Computed values

crystal & case & method & remark & result \\
\hline
an O vacancy near the interface of amorphous HfO2 on amorphous Al2O3 & 4.2 Å into the amorphous Al2O3 from interface 2, at a site bonded to 3 Al & HSE06 & one site in one model; a metastable level; this method missed its lab check & thermodynamic charge-state transition energy (+1/0) measured from the valence band top of amorphous HfO$_2$ 3.06 eV; trap depth below the conduction band of amorphous HfO$_2$, +1/0 transition 2.50 eV; thermodynamic charge-state transition energy (+1/0) measured from the valence band top of amorphous Al$_2$O$_3$ 2.98 eV; trap depth below the conduction band of amorphous Al$_2$O$_3$, +1/0 transition 2.46 eV \\
near-interfacial H_i defect in an a-HfO$_2$/a-SiO$_2$ stack & 0.4 Å into the amorphous SiO2 from interface 2, bonded to 1 O at charge +1, bonded to 1 Si at charge -1 & r2SCAN & one site in one model; not converged with the cell's size; its depth differs with its charge; the same calculation in HSE06 missed its lab check & thermodynamic charge-state transition energy (+1/-1) measured from the valence band top of amorphous HfO$_2$ 2.81 eV \\